| Compound | Space group | Theory | Remark | Result |
|---|---|---|---|---|
| BaCrP2Ru | #119 | r2SCAN meta-GGA | - | field gradient Vzz (P) -1.97 ×10²¹ V/m²; field gradient's asymmetry (P) 0.36 |
| TlAg2MoCl6 | R-3 | r²SCAN+U+rVV10 | - | mean Bader basin volume (Tl) 32.3 Å³; mean Bader basin volume (Ag) 18.8 Å³; mean Bader basin volume (Mo) 14.0 Å³; mean Bader basin volume (Cl) 28.9 Å³ |
| GeMg2Ni | #194 | r2SCAN meta-GGA | - | field gradient Vzz (Mg) 0.08 ×10²¹ V/m²; field gradient's asymmetry (Mg) 0.00; quadrupole coupling size (Mg) 0.400 MHz; highest NQR line (Mg) 0.120 MHz; field gradient Vzz (Ni) 4.16 ×10²¹ V/m²; field gradient's asymmetry (Ni) 0.00 |
| C7H5IO | #19 | r²SCAN+rVV10 | - | electrons per atom (filled shells, I 5p) 4.9; band centre from the valence band top (filled shells, I 5p) -1.54 eV |
| gallium albite (GaNaO8Si3) | - | r²SCAN shifted to the HSE06 gap | - | onset of direct absorption at 1 per μm 7.13 eV; theoretical onset above band gap 0.65 eV; onset of direct absorption at 10 per μm 7.99 eV; direct absorption at 589 nm 0.00 per μm; efficiency of an ideal solar cell 0.5 μm thick by direct absorption 0.0 % |
| CaMg4Pd15 | #123 | r2SCAN meta-GGA | - | unscreened plasma energy of free electrons 4.78 eV; least unscreened plasma energy over polarisations 4.38 eV; plasmonic quality −ε1/ε2 at 633 nm 0.25; sunlight absorbed by an opaque piece 35 %; daylight through a 10 nm film 26 %; width of hyperbolic range 0.00 eV |
| AlPd9Sn2 | #123 | r2SCAN meta-GGA | - | permittivity at 633 nm (ε1) -5.8; permittivity at 633 nm (ε2) 33 |
| CaCe2F4S2 | #139 | r2SCAN meta-GGA | - | volume 16.8 Å³ per atom |
| Ni6RhGa | C2/m | r2SCAN meta-GGA | - | mean Bader charge (Ni) -0.02 e; mean Bader charge (Rh) -0.30 e; mean Bader charge (Ga) 0.41 e |
| Au2Na2Zn | #71 | r2SCAN meta-GGA | - | colour CIELAB (L*) 83; colour CIELAB (a*) 5; colour CIELAB (b*) 2; colour CIELAB (C*) 5 |
| Al3Ca2Pt | #194 | r2SCAN meta-GGA | - | formation energy -0.75 eV per atom |
| GeLi2O5V | #129 | r²SCAN+U | - | bulk over shear modulus 1.84; longitudinal sound speed 6.88 km/s; transverse sound speed 3.86 km/s; mean sound speed 4.29 km/s; Debye temperature 582 K; minimum lattice thermal conductivity 1.7 W/(m K) |
| Ni2GaAl2 | P-3m1 | r2SCAN meta-GGA | - | electrons per atom (filled shells, Al 3p) 2.2; band centre from the Fermi level (filled shells, Al 3p) -3.84 eV |
| AsSc5Se4 | #71 | r2SCAN meta-GGA | - | width of hyperbolic range 0.00 eV; mean interband ε2 from 800 to 2500 nm 2.5 |
| ordered AgGa0.5Al0.5 | #25 | r2SCAN meta-GGA | - | interband ε2 (0.5 eV) 70; interband ε2 (0.75 eV) 54; interband ε2 (1 eV) 57; interband ε2 (1.25 eV) 58; interband ε2 (1.5 eV) 44; interband ε2 (2 eV) 23 |
| B2Ir5Y2Zn | #127 | r2SCAN meta-GGA | metallic, and in good metals electrons carry most of the heat | bulk over shear modulus 2.72; longitudinal sound speed 4.68 km/s; transverse sound speed 2.32 km/s; mean sound speed 2.61 km/s; Debye temperature 320 K; minimum lattice thermal conductivity 0.88 W/(m K) |